Simulation summary

According to r²SCAN, ZrAgIn in F-43m has a lowest optical-branch frequency at the BZ center (negative for an imaginary mode) of 151.7 cm⁻¹.
According to HSE, HfPd₄Au in F-43m has a lowest optical-branch frequency at the BZ center (negative for an imaginary mode) of -49.41 cm⁻¹.